Relaxed structures from a DFT study of Ga on Si's site near the interface of Si3N4 on the polar faces of GaN

They can include metastable forms and reference structures, such as a clean host or a free molecule. Learned potentials proposed many of the starting structures, and made any amorphous part.

A periodic cell (Ga76H21N146Si49, net moment 1 μB), relaxed in HSE06:
292
Lattice="11.4786 0 0 -0.4415 11.4701 0 -0.2932 -0.2245 23.9293" pbc="T T T"
N 10.22 1.224 0.491
N 0.091 6.577 0.542
N 9.232 4.369 0.701
N 7.048 1.927 0.801
N 3.919 2.648 0.816
N 6.159 4.926 0.754
N 10.578 9.606 0.796
N 4.275 11.084 0.82
N 1.719 0.409 0.887
N 0.836 3.525 0.853
N 3.103 5.738 0.884
N 8.341 7.328 0.898
N 5.289 8.045 0.937
N 2.194 8.823 0.867
N 7.459 10.372 0.877
Ga 8.785 2.467 1.27
Ga 10.18 7.809 1.335
Ga 9.261 10.936 1.299
Ga 6.564 0.217 1.388
Ga 0.444 1.655 1.404
Ga 5.746 3.12 1.423
Ga 11.011 4.837 1.419
Ga 7.88 5.532 1.445
Ga 4.793 6.232 1.42
Ga 1.827 6.997 1.375
Ga 0.868 10.151 1.401
Ga 3.389 0.885 1.518
Ga 2.652 4.039 1.458
Ga 7.035 8.612 1.519
Ga 3.936 9.305 1.53
N 8.818 2.491 3.28
N 10.995 4.812 3.34
N 10.129 7.825 3.303
N 9.233 10.924 3.286
N 6.556 0.169 3.362
N 3.491 0.939 3.447
N 0.378 1.728 3.367
N 5.68 3.239 3.373
N 2.603 3.98 3.406
N 7.897 5.535 3.366
N 4.842 6.297 3.391
N 1.716 7.07 3.36
N 7.031 8.605 3.433
N 3.928 9.349 3.44
N 0.831 10.109 3.379
Ga 7.035 1.967 3.949
Ga 1.695 0.431 4.011
Ga 10.107 1.219 3.996
Ga 3.927 2.725 4.047
Ga 0.83 3.498 4.006
Ga 9.233 4.257 3.98
Ga 6.128 5.013 4.019
Ga 3.048 5.791 3.981
Ga -0.033 6.586 4.015
Ga 8.371 7.325 4.002
Ga 5.26 8.07 4.049
Ga 2.135 8.846 4.031
Ga 10.542 9.631 3.97
Ga 7.475 10.413 3.997
Ga 4.373 11.144 4.058
N 7.013 1.982 5.924
N 9.219 4.277 5.931
N 3.026 5.808 5.948
N 8.347 7.346 5.946
N 10.529 9.647 5.934
N 1.69 0.456 5.977
N 10.095 1.223 5.959
N 3.909 2.747 5.99
N 0.813 3.514 5.96
N 6.123 5.032 5.96
N -0.065 6.584 5.962
N 5.237 8.097 5.985
N 2.131 8.876 5.977
N 7.459 10.415 5.951
N 4.353 11.161 6.001
Ga 6.567 0.209 6.599
Ga 3.451 0.965 6.62
Ga 0.38 1.734 6.627
Ga 8.765 2.496 6.583
Ga 5.684 3.245 6.589
Ga 2.579 4.029 6.599
Ga 10.98 4.795 6.593
Ga 7.89 5.559 6.56
Ga 4.79 6.304 6.592
Ga 1.71 7.088 6.593
Ga 10.102 7.88 6.601
Ga 7.011 8.627 6.572
Ga 3.898 9.372 6.604
Ga 0.806 10.149 6.627
Ga 9.218 10.911 6.611
N 8.747 2.517 8.539
N 5.661 3.256 8.539
N 10.973 4.814 8.546
N 7.87 5.588 8.496
N 4.777 6.311 8.54
N 1.694 7.11 8.535
N 6.989 8.645 8.515
N 3.876 9.374 8.544
N 6.541 0.211 8.559
N 3.434 0.982 8.574
N 0.374 1.743 8.599
N 2.559 4.039 8.553
N 10.092 7.923 8.553
N 0.8 10.164 8.599
N 9.206 10.925 8.573
Ga 9.186 4.323 9.133
Ga 6.119 5.041 9.146
Ga 8.32 7.374 9.13
Ga 5.223 8.111 9.129
Ga 10.07 1.245 9.197
Ga 6.981 1.997 9.188
Ga 3.884 2.773 9.193
Ga 0.81 3.535 9.231
Ga 2.994 5.827 9.18
Ga -0.074 6.625 9.151
Ga 2.118 8.878 9.226
Ga 7.434 10.413 9.186
Ga 4.309 11.157 9.165
Ga 1.693 0.459 9.28
Ga 10.531 9.694 9.295
N 8.313 7.411 11.047
N 10.031 1.272 11.14
N 3.866 2.798 11.144
N 9.157 4.38 11.059
N 6.116 5.028 11.094
N 2.97 5.848 11.118
N -0.1 6.674 11.074
N 5.222 8.102 11.064
N 4.257 11.123 11.1
N 6.962 1.993 11.158
N 0.782 3.56 11.221
N 2.114 8.866 11.188
N 7.41 10.422 11.151
N 1.698 0.456 11.268
N 10.526 9.77 11.336
Ga 6.458 0.178 11.706
Ga 8.743 2.601 11.701
Ga 5.635 3.266 11.749
Ga 10.919 4.903 11.657
Ga 7.833 5.669 11.74
Ga 4.767 6.309 11.654
Ga 6.972 8.623 11.716
Ga 3.477 1.003 11.817
Ga 0.324 1.742 11.84
Ga 1.639 7.085 11.827
Ga 10.045 7.931 11.772
Ga 3.898 9.318 11.751
Ga 2.556 4.092 11.864
Ga 9.096 11.03 11.872
Ga 0.899 10.135 12.028
H 3.811 1.206 13.403
H 0.186 1.534 13.38
N 6.062 0.003 13.531
N 4.963 6.194 13.535
N 8.906 2.996 13.553
N 10.727 5.249 13.584
N 6.933 8.357 13.612
N 2.844 4.368 13.729
N 8.017 5.836 13.669
N 1.334 7.171 13.748
N 9.918 7.87 13.681
N 3.989 8.735 13.75
N 5.494 3.214 13.833
N 8.955 0.021 13.96
H -0.095 4.576 14.009
N 1.5 9.844 14.004
H 6.453 3.481 14.079
Si 9.092 4.624 14.09
H 4.182 9.673 14.126
Si 8.319 7.485 14.228
Si 5.438 7.684 14.192
Si 4.435 4.769 14.26
Si -0.287 6.876 14.276
H 0.375 2.672 14.422
Si 5.518 1.383 14.467
Si 2.327 8.36 14.512
H 9.251 11.001 14.51
Si 8.767 1.743 14.696
Si 6.884 11.197 14.655
N 0.473 3.423 15.107
N 7.167 1.43 15.226
Si 2.084 3.975 15.203
Si 0.801 10.601 15.3
N 1.398 0.82 15.53
N 9.156 4.353 15.749
N 10.578 10.645 15.731
N 4.526 0.577 15.759
N 3.273 2.819 15.763
N 10.016 1.842 15.914
N 5.63 7.71 15.889
N 4.528 5.009 15.96
N -0.461 6.8 16.019
N 8.365 7.94 15.966
N 6.479 10.261 16.018
Si 10.547 3.455 16.147
Si 2.927 1.254 16.177
N 2.752 8.002 16.203
Si -0.216 0.798 16.335
H 9.001 5.117 16.393
N 1.86 5.249 16.386
Si 6.901 8.654 16.606
H 6.58 2.446 16.689
Si 4.499 3.508 16.76
Si 5.048 11.005 16.799
Si 9.754 7.61 16.93
Si 4.36 7.97 16.941
N 1.189 10.006 16.93
Si 0.422 5.729 17.13
Si 3.347 5.474 17.175
Si -0.454 10.195 17.344
N 5.919 2.872 17.359
N 4.104 9.669 17.431
N 11.033 4.138 17.609
Si 2.429 9.14 17.603
N 2.6 1.337 17.847
H 6.845 6.009 17.927
N 10.24 8.914 17.998
N 11.235 0.291 18.071
N 6.244 0.402 18.116
N 3.551 4.009 18.131
N 9.437 6.395 18.076
N 4.03 6.709 18.129
H 2.067 0.591 18.268
N 6.584 8.665 18.302
N 0.645 6.694 18.55
Si 5.928 1.903 18.764
Si 7.993 6.012 18.842
Si 2.841 2.664 18.861
Si 10.1 3.79 19.08
Ga 5.964 10.406 19.198
N 9.66 2.132 19.297
Si 10.647 6.371 19.341
N 8.476 4.47 19.416
N 2.137 8.763 19.367
Si 10.402 0.592 19.589
H 8.711 2.144 19.663
Si 10.225 9.192 19.723
N 4.28 2.019 19.751
Si 4.28 6.161 19.815
Si 1.625 7.181 19.932
Si 6.511 8.087 19.947
N 9.166 10.545 19.959
N 1.649 2.949 20.061
N -0.401 4.847 20.053
N 4.312 10.571 20.145
N 6.61 2.561 20.216
N 5.464 4.837 20.17
N 2.595 5.764 20.242
N 7.589 6.827 20.347
N 10.06 7.619 20.284
N 2.298 0.249 20.457
Si 7.197 4.171 20.474
N 4.874 7.678 20.481
Si 3.985 0.49 20.646
Si 1.266 4.573 20.622
Si 1.756 9.974 20.631
Si 5.051 3.252 20.72
N 6.736 9.616 20.727
N 0.072 9.796 20.66
Si 1.31 1.508 21.089
N -0.303 0.918 21.234
Si 4.345 9.18 21.197
H -0.301 10.586 21.189
Si 8.216 10.142 21.389
Si 8.914 7.304 21.483
N 0.793 7.255 21.565
H 0.29 8.143 21.565
N 2.789 9.588 22.015
N 8.628 0.286 22.114
N 7.42 4.282 22.208
N 4.191 0.807 22.346
N 4.602 3.461 22.346
N 0.904 4.747 22.327
N 8.745 8.781 22.268
N 9.661 5.926 22.365
H 5.437 5.997 22.537
Si 9.98 1.269 22.57
N 1.792 2.205 22.588
N 10.23 3.016 22.566
N 5.19 9.619 22.637
H 7.799 0.526 22.653
Si -0.054 6.145 22.651
Si 9.05 4.345 22.866
Si 5.818 4.636 22.942
Si 3.518 2.257 23.032
Si 3.868 10.697 23.02
Si 0.494 3.291 23.063
H 10.173 9.327 23.703
H 8.017 7.228 23.817
H 1.98 8.64 23.774
H 7.058 10.012 23.802
H 5.029 7.952 23.852

A periodic cell (Ga76H21N146Si49, charge -1), relaxed in HSE06:
292
Lattice="11.4786 0 0 -0.4415 11.4701 0 -0.2932 -0.2245 23.9293" pbc="T T T"
N 10.162 1.253 0.474
N 0.052 6.612 0.538
N 9.197 4.403 0.701
N 6.123 4.961 0.747
N 6.998 1.954 0.807
N 3.872 2.691 0.827
N 10.533 9.644 0.792
N 4.183 11.119 0.847
N 0.784 3.568 0.861
N 3.058 5.767 0.899
N 8.302 7.36 0.893
N 5.238 8.084 0.941
N 2.142 8.856 0.892
N 7.392 10.401 0.862
N 1.65 0.469 0.972
Ga 6.453 0.231 1.333
Ga 8.73 2.493 1.261
Ga 10.143 7.843 1.324
Ga 9.195 10.961 1.276
Ga 0.378 1.705 1.419
Ga 5.697 3.153 1.413
Ga 10.972 4.88 1.421
Ga 7.839 5.563 1.438
Ga 4.753 6.279 1.396
Ga 1.795 7.045 1.362
Ga 0.838 10.187 1.392
Ga 3.347 0.915 1.524
Ga 2.611 4.067 1.459
Ga 6.975 8.641 1.508
Ga 3.885 9.347 1.538
N 6.513 0.188 3.348
N 8.78 2.512 3.275
N 10.959 4.838 3.344
N 10.095 7.847 3.296
N 9.191 10.944 3.272
N 0.325 1.763 3.386
N 5.644 3.262 3.372
N 2.566 4.001 3.412
N 7.865 5.555 3.363
N 4.812 6.317 3.385
N 1.682 7.089 3.365
N 7 8.623 3.43
N 0.791 10.13 3.392
N 3.455 0.968 3.468
N 3.892 9.367 3.464
Ga 6.994 1.977 3.926
Ga 1.656 0.456 3.992
Ga 10.063 1.236 3.991
Ga 3.893 2.746 4.046
Ga 0.796 3.525 4.008
Ga 9.199 4.274 3.971
Ga 6.095 5.032 4.009
Ga 3.018 5.812 3.967
Ga -0.063 6.61 4.009
Ga 8.338 7.346 3.99
Ga 5.226 8.089 4.04
Ga 2.1 8.867 4.025
Ga 10.506 9.654 3.958
Ga 7.43 10.436 3.976
Ga 4.337 11.164 4.051
N 6.99 1.987 5.916
N 9.198 4.281 5.929
N 3.008 5.813 5.946
N 8.327 7.352 5.941
N 10.503 9.654 5.931
N 7.435 10.421 5.943
N 1.666 0.465 5.976
N 10.07 1.227 5.96
N 3.889 2.755 5.996
N 0.794 3.523 5.965
N 6.104 5.037 5.957
N -0.086 6.591 5.962
N 5.218 8.101 5.986
N 2.109 8.883 5.981
N 4.331 11.169 6.005
Ga 7.87 5.564 6.549
Ga 6.545 0.214 6.59
Ga 3.429 0.97 6.614
Ga 0.359 1.739 6.617
Ga 8.74 2.498 6.573
Ga 5.665 3.247 6.581
Ga 2.562 4.036 6.596
Ga 10.96 4.8 6.585
Ga 4.772 6.308 6.583
Ga 1.695 7.093 6.583
Ga 10.083 7.886 6.59
Ga 6.99 8.633 6.56
Ga 3.879 9.378 6.596
Ga 0.785 10.157 6.612
Ga 9.192 10.915 6.601
N 8.737 2.506 8.534
N 5.654 3.244 8.537
N 10.969 4.803 8.54
N 7.864 5.578 8.491
N 4.773 6.3 8.537
N 1.694 7.1 8.53
N 10.087 7.914 8.546
N 6.982 8.638 8.511
N 3.872 9.368 8.545
N 6.532 0.203 8.558
N 3.428 0.973 8.576
N 0.367 1.736 8.596
N 2.557 4.029 8.555
N 0.793 10.156 8.591
N 9.194 10.916 8.569
Ga 9.182 4.311 9.119
Ga 6.113 5.027 9.139
Ga -0.075 6.613 9.131
Ga 8.315 7.365 9.114
Ga 5.218 8.098 9.122
Ga 10.064 1.235 9.186
Ga 6.974 1.984 9.185
Ga 3.88 2.759 9.196
Ga 0.809 3.524 9.224
Ga 2.993 5.815 9.177
Ga 2.114 8.871 9.213
Ga 7.425 10.406 9.182
Ga 4.304 11.149 9.169
Ga 1.687 0.449 9.274
Ga 10.526 9.687 9.28
N 9.172 4.352 11.046
N 8.322 7.387 11.032
N 10.038 1.249 11.131
N 6.124 4.996 11.09
N 2.983 5.822 11.118
N -0.084 6.648 11.054
N 5.23 8.072 11.061
N 4.266 11.102 11.112
N 6.97 1.966 11.158
N 3.875 2.77 11.151
N 0.799 3.537 11.219
N 2.123 8.847 11.176
N 7.412 10.404 11.154
N 1.701 0.434 11.262
N 10.534 9.751 11.322
Ga 10.936 4.879 11.639
Ga 6.462 0.158 11.729
Ga 8.752 2.575 11.689
Ga 7.847 5.636 11.715
Ga 4.779 6.277 11.659
Ga 10.066 7.905 11.736
Ga 6.981 8.598 11.701
Ga 3.908 9.292 11.746
Ga 3.476 0.977 11.839
Ga 0.331 1.72 11.833
Ga 5.644 3.233 11.755
Ga 1.654 7.064 11.808
Ga 2.575 4.068 11.876
Ga 9.106 11.005 11.861
Ga 0.909 10.113 12.02
H 3.769 1.14 13.426
H 0.185 1.514 13.374
N 8.931 2.96 13.54
N 4.998 6.142 13.542
N 6.091 -0.015 13.567
N 10.768 5.208 13.569
N 8.056 5.788 13.635
N 9.965 7.823 13.635
N 6.965 8.312 13.596
N 2.901 4.316 13.743
N 1.373 7.137 13.726
N 4.024 8.694 13.739
N 5.541 3.16 13.849
N 8.993 -0.011 13.956
H -0.049 4.538 13.992
N 1.538 9.812 13.989
H 6.506 3.423 14.073
Si 9.132 4.585 14.072
H 4.22 9.628 14.124
Si 8.369 7.433 14.169
Si 5.47 7.638 14.179
Si 4.493 4.71 14.281
Si -0.243 6.839 14.252
H 0.431 2.645 14.424
Si 5.576 1.345 14.549
Si 2.356 8.328 14.502
H 9.297 10.97 14.497
Si 8.82 1.714 14.691
Si 6.929 11.175 14.673
N 0.53 3.396 15.11
Si 2.147 3.926 15.221
N 7.234 1.397 15.261
Si 0.874 10.579 15.298
N 1.473 0.796 15.522
N 9.202 4.325 15.733
N 10.651 10.626 15.717
N 3.345 2.766 15.776
N 4.616 0.522 15.871
N 10.076 1.821 15.89
N 5.665 7.679 15.88
N 8.435 7.871 15.879
N 4.606 4.94 15.984
N -0.402 6.773 15.995
N 6.571 10.234 16.05
Si 10.599 3.437 16.142
Si 2.991 1.208 16.223
N 2.765 7.985 16.183
Si -0.149 0.781 16.31
H 9.053 5.097 16.369
N 1.923 5.213 16.39
Si 6.993 8.589 16.502
H 6.624 2.355 16.766
Si 4.556 3.444 16.807
Si 9.802 7.581 16.888
Si 4.351 7.927 16.893
N 1.268 10.001 16.938
Si 5.134 10.915 16.94
Si 0.482 5.714 17.127
Si 3.408 5.416 17.194
Si -0.377 10.186 17.339
N 5.941 2.746 17.429
N 4.179 9.575 17.468
N 11.076 4.128 17.599
Si 2.476 9.117 17.675
N 2.613 1.334 17.868
H 6.882 5.994 17.898
N 10.252 8.915 17.94
N -0.228 0.287 18.04
N 9.481 6.38 18.047
N 3.592 3.97 18.148
N 4.082 6.68 18.102
N 6.99 8.658 18.203
N 6.403 0.275 18.268
H 2.182 0.564 18.358
N 0.683 6.684 18.539
Si 8.038 5.997 18.808
Si 5.979 1.806 18.863
Si 2.869 2.643 18.903
Ga 7.185 10.464 18.874
Si 10.131 3.808 19.067
N 9.686 2.143 19.248
Si 10.684 6.386 19.326
N 8.495 4.463 19.407
N 2.123 8.751 19.378
Si 10.457 0.624 19.563
H 8.78 2.175 19.712
Si 10.245 9.201 19.657
N 4.326 2.006 19.769
Si 4.329 6.216 19.819
Si 6.578 8.073 19.785
N 9.021 10.577 19.827
N -0.384 4.867 20.048
Si 1.65 7.213 19.951
N 1.671 2.996 20.083
N 5.486 4.843 20.17
N 10.067 7.646 20.25
N 3.953 10.499 20.248
N 6.646 2.562 20.27
N 2.636 5.805 20.259
N 7.625 6.826 20.295
N 2.243 0.366 20.406
N 4.998 7.745 20.356
Si 7.203 4.191 20.472
N 0.079 9.897 20.469
Si 1.299 4.613 20.634
N 6.669 9.663 20.574
Si 3.918 0.525 20.724
Si 5.068 3.255 20.737
Si 1.885 10.05 20.712
Si 1.282 1.546 21.107
Si 4.947 9.413 21.084
H -0.292 10.58 21.126
N 11.123 0.937 21.224
Si 8.914 7.305 21.438
Si 8.129 10.146 21.416
N 0.777 7.278 21.555
H 0.361 8.208 21.583
N 8.578 0.291 22.099
N 7.403 4.333 22.209
N 8.691 8.791 22.208
N 4.573 3.492 22.346
N 0.885 4.782 22.332
N 9.648 5.957 22.349
N 4.157 0.832 22.395
N 2.213 9.859 22.363
H 5.405 6.038 22.529
H 7.745 0.53 22.636
Si 9.937 1.295 22.563
N 1.736 2.236 22.614
N 10.192 3.045 22.556
Si -0.066 6.185 22.647
N 4.994 9.641 22.715
Si 9.023 4.38 22.867
Si 5.783 4.674 22.931
Si 3.488 2.264 23.04
Si 3.626 10.591 23.004
Si 0.461 3.329 23.069
H 10.182 9.378 23.699
H 7.969 7.241 23.811
H 1.916 8.806 23.779
H 6.9 10.042 23.795
H 4.935 8.118 23.862

A periodic cell (Ga76H21N146Si49, charge -1), relaxed in HSE06:
292
Lattice="11.4786 0 0 -0.4415 11.4701 0 -0.2932 -0.2245 23.9293" pbc="T T T"
H 7.233 10.327 0.029
N 10.175 1.236 0.469
N 0.04 6.628 0.544
N 9.194 4.402 0.692
N 7.008 1.967 0.834
N 3.858 2.72 0.849
N 0.776 3.567 0.843
N 6.142 4.983 0.761
N 2.175 8.861 0.839
N 10.547 9.638 0.794
N 4.314 11.096 0.791
N 1.696 0.438 0.876
N 3.065 5.779 0.895
N 8.314 7.36 0.929
N 5.273 8.082 0.901
N 7.426 10.408 1.017
Ga 8.755 2.5 1.256
Ga 10.143 7.84 1.345
Ga 9.237 10.975 1.318
Ga 0.412 1.685 1.37
Ga 5.705 3.179 1.412
Ga 10.962 4.876 1.412
Ga 4.766 6.264 1.411
Ga 1.787 7.032 1.364
Ga 0.848 10.185 1.391
Ga 6.537 0.272 1.455
Ga 3.389 0.906 1.455
Ga 2.593 4.083 1.467
Ga 7.856 5.564 1.45
Ga 3.926 9.344 1.493
Ga 7.01 8.62 1.556
N 0.36 1.744 3.349
N 8.805 2.506 3.28
N 10.974 4.833 3.339
N 10.112 7.847 3.314
N 9.226 10.938 3.305
N 6.539 0.197 3.412
N 3.482 0.95 3.411
N 5.661 3.264 3.376
N 2.575 4.001 3.413
N 7.882 5.551 3.377
N 4.824 6.318 3.387
N 1.696 7.091 3.355
N 3.915 9.365 3.416
N 0.819 10.123 3.368
N 7.008 8.614 3.465
Ga 1.688 0.452 3.984
Ga 10.096 1.237 3.996
Ga 7.02 1.998 3.957
Ga 3.908 2.735 4.029
Ga 0.807 3.512 3.999
Ga 9.217 4.27 3.98
Ga 6.11 5.032 4.019
Ga 3.03 5.808 3.975
Ga -0.048 6.602 4.015
Ga 8.357 7.335 4.013
Ga 2.127 8.862 4.021
Ga 10.534 9.646 3.976
Ga 7.462 10.428 4.008
Ga 5.235 8.085 4.056
Ga 4.349 11.158 4.058
N 7.01 1.986 5.932
N 9.217 4.274 5.934
N 3.023 5.805 5.944
N 10.529 9.646 5.938
N 1.689 0.456 5.961
N 10.094 1.222 5.96
N 3.904 2.742 5.98
N 0.81 3.51 5.956
N 6.118 5.032 5.962
N -0.065 6.582 5.963
N 8.345 7.343 5.957
N 5.229 8.095 5.991
N 2.132 8.874 5.97
N 7.456 10.413 5.962
N 4.345 11.158 6.002
Ga 6.562 0.208 6.599
Ga 3.447 0.964 6.621
Ga 0.381 1.73 6.623
Ga 8.764 2.492 6.586
Ga 5.676 3.242 6.591
Ga 2.578 4.023 6.597
Ga 10.98 4.788 6.591
Ga 7.887 5.552 6.563
Ga 4.785 6.298 6.596
Ga 1.713 7.084 6.591
Ga 10.104 7.877 6.601
Ga 7.006 8.624 6.576
Ga 3.895 9.37 6.611
Ga 0.809 10.15 6.619
Ga 9.217 10.909 6.612
N 8.757 2.494 8.539
N 5.666 3.233 8.541
N 10.989 4.789 8.541
N 7.879 5.562 8.498
N 4.786 6.285 8.543
N 1.714 7.087 8.532
N 6.995 8.625 8.519
N 3.889 9.354 8.549
N 6.547 0.192 8.56
N 3.444 0.963 8.575
N 0.386 1.725 8.594
N 2.575 4.016 8.554
N 10.107 7.902 8.55
N 0.813 10.144 8.588
N 9.213 10.905 8.572
Ga 9.203 4.298 9.13
Ga -0.056 6.598 9.14
Ga 8.332 7.351 9.12
Ga 5.231 8.08 9.138
Ga 10.083 1.224 9.197
Ga 6.99 1.976 9.192
Ga 3.895 2.748 9.214
Ga 0.83 3.512 9.239
Ga 6.127 5.013 9.155
Ga 3.009 5.798 9.195
Ga 2.13 8.857 9.223
Ga 7.441 10.395 9.192
Ga 4.318 11.138 9.178
Ga 1.704 0.437 9.28
Ga 10.544 9.677 9.289
N 8.34 7.37 11.031
N 10.056 1.236 11.135
N 9.195 4.335 11.052
N 6.139 4.976 11.101
N 2.996 5.8 11.136
N -0.065 6.629 11.057
N 5.239 8.042 11.07
N 4.276 11.087 11.109
N 6.987 1.958 11.158
N 3.89 2.754 11.165
N 0.821 3.524 11.231
N 2.138 8.829 11.177
N 7.424 10.389 11.158
N 1.708 0.419 11.252
N 10.547 9.737 11.319
Ga 6.471 0.151 11.725
Ga 8.77 2.56 11.702
Ga 10.955 4.864 11.659
Ga 7.866 5.617 11.719
Ga 4.791 6.243 11.692
Ga 10.084 7.89 11.734
Ga 6.993 8.578 11.701
Ga 0.348 1.705 11.843
Ga 5.659 3.212 11.78
Ga 1.667 7.049 11.821
Ga 3.924 9.276 11.75
Ga 3.48 0.956 11.859
Ga 2.596 4.049 11.917
Ga 9.12 10.995 11.877
Ga 0.924 10.1 12.019
H 3.697 1.097 13.432
H 0.211 1.51 13.385
N 6.102 -0.002 13.555
N 8.954 2.941 13.551
N 10.791 5.195 13.588
N 8.08 5.761 13.629
N 5.002 6.082 13.578
N 9.983 7.807 13.624
N 6.97 8.257 13.579
N 1.384 7.13 13.738
N 4.041 8.67 13.727
N 2.922 4.281 13.788
N 9.027 -0.02 13.938
N 5.558 3.123 13.871
H -0.026 4.53 14.017
N 1.548 9.808 13.966
H 6.523 3.385 14.097
Si 9.152 4.564 14.083
H 4.256 9.596 14.123
Si 8.389 7.406 14.154
Si 5.476 7.592 14.175
Si -0.233 6.833 14.272
Si 4.523 4.645 14.351
H 0.442 2.644 14.47
Si 2.37 8.331 14.489
H 9.323 10.959 14.494
Si 5.617 1.329 14.594
Si 6.957 11.157 14.634
Si 8.844 1.702 14.713
N 0.537 3.396 15.152
N 7.266 1.365 15.268
Si 2.154 3.918 15.267
Si 0.889 10.589 15.27
N 1.517 0.797 15.512
N 9.201 4.319 15.747
N 10.667 10.643 15.695
N 3.337 2.755 15.839
N 4.643 0.481 15.878
N 10.101 1.827 15.912
N 5.663 7.623 15.869
N 8.458 7.844 15.85
N 6.583 10.146 15.932
N -0.409 6.788 16.017
N 4.658 4.854 16.072
Si 10.606 3.452 16.181
N 2.799 8.03 16.169
Si -0.097 0.8 16.299
Si 3.02 1.187 16.269
H 9.031 5.1 16.365
N 1.92 5.263 16.389
Si 7.005 8.536 16.45
Si 9.788 7.588 16.914
Si 4.381 7.93 16.901
N 1.281 10.012 16.901
Si 5.262 10.886 16.915
Si 4.498 3.369 16.969
H 6.395 2.114 17.086
Si 3.409 5.414 17.2
Si 0.472 5.751 17.157
Si -0.369 10.194 17.319
N 4.23 9.583 17.5
N 11.066 4.201 17.619
Si 2.512 9.156 17.602
N 5.66 2.433 17.716
N 2.605 1.352 17.922
H 6.824 5.939 17.851
N -0.125 0.319 18.014
N 10.297 8.914 17.963
N 6.746 0.221 18.071
N 9.411 6.421 18.097
N 4.049 6.702 18.101
N 7.023 8.574 18.129
N 3.462 4.018 18.195
H 2.08 0.602 18.342
N 0.61 6.748 18.585
Si 7.937 5.986 18.807
Ga 7.437 10.401 18.788
H 8.738 2.116 18.863
Si 2.688 2.722 18.941
Si 5.867 1.294 19.125
Si 10.08 3.875 19.073
N 9.698 2.192 19.179
N 2.126 8.837 19.342
N 8.389 4.419 19.361
Si 10.578 6.507 19.382
Si 10.43 0.665 19.478
N 9.118 10.667 19.645
Si 6.504 8.101 19.713
Si 10.165 9.298 19.694
Si 4.284 6.277 19.826
Si 1.616 7.255 19.938
N 5.012 -0.082 19.984
N 1.337 3.016 19.994
N 3.861 2.275 20.096
N 10.963 4.972 20.079
N 5.436 4.898 20.179
N 2.57 5.845 20.27
N 7.512 6.834 20.27
N 9.923 7.76 20.337
N 4.893 7.889 20.295
N 6.418 2.478 20.354
Si 7.128 4.043 20.438
N 6.632 9.686 20.36
N 2.181 0.311 20.519
Si 1.153 4.651 20.618
Si 1.776 10.049 20.604
N 0.048 9.849 20.664
Si 3.813 0.723 20.811
Si 4.921 3.358 20.752
Si 4.85 9.725 20.828
Si 1.181 1.59 21.083
N 11.057 0.931 21.196
H -0.317 10.665 21.167
Si 8.704 7.356 21.472
H 0.2 8.219 21.525
N 0.723 7.343 21.563
N 3.184 9.873 21.697
Si 7.302 10.056 21.904
N 8.412 0.253 22.18
N 7.378 4.288 22.183
N 0.794 4.817 22.33
N 4.535 3.627 22.413
N 9.563 6.004 22.368
N 8.236 8.71 22.363
H 7.611 0.781 22.538
N 4.099 0.938 22.49
Si 9.84 1.241 22.514
N 10.14 3.021 22.543
N 5.573 10.151 22.45
N 1.713 2.303 22.563
H 5.508 6.115 22.564
Si -0.154 6.22 22.637
Si 8.986 4.384 22.839
Si 5.803 4.717 22.932
Si 0.398 3.344 23.047
Si 4.089 10.826 22.963
Si 3.454 2.404 23.055
H 1.941 8.639 23.748
H 10.17 9.391 23.704
H 7.976 7.317 23.85
H 5.021 7.919 23.812
